First-principles data

WC predicts that the Cu-Ag compound CuAg (P4/nmm) (remark: doubtful) has a mean Fermi speed of 10.69 10⁵ m/s.

r²SCAN gives the Ca-Y-Pt compound CaYPt₂ (P4/mmm) (+1.5% uniaxial strain along [001], other dimensions held) (remark: doubtful) a mean Fermi speed of 6.956 10⁵ m/s.

SCAN predicts that the Mg-La-Ga compound MgLaGa₂ (P4/mmm) (remark: doubtful) has a mean Fermi speed of 5.944 10⁵ m/s.

r²SCAN predicts that hcp Cd (P63/mmc) (remark: doubtful) has a mean Fermi speed of 12.73 10⁵ m/s.

LDA predicts that the Mg-Y-Pd-Rh compound MgYPdRh (F-43m) (on the lattice of MgYPdAu) has a mean Fermi speed of 4.673 10⁵ m/s.

LDA gives Nb2CrRu (Fm-3m) (remark: doubtful) a mean Fermi speed of 3.464 10⁵ m/s.

r²SCAN gives the Mo-Au-Cu compound MoAu₂Cu (P4mm) (remark: doubtful) a mean Fermi speed of 4.039 10⁵ m/s.

PBEsol predicts that L10 MnPd (P4/mmm) (remark: not the ground state; doubtful) has a mean Fermi speed of 5.444 10⁵ m/s.